Calculated properties

Q: What does r²SCAN+U give for KBaMo2O6 (space group I-4m2)?
A: The net magnetic moment μ is 0.00 μB/atom.